Q: What does r²SCAN+rVV10 give for K2NpS3 [C2/m]?
A: The convex hull distance ΔE_hull is 0.0 meV/atom, the cohesion energy is 4.43 eV/atom, the mass density is 4.18 g/cm³ and the energy of formation including the spin-orbit interaction is -1.765 eV/atom.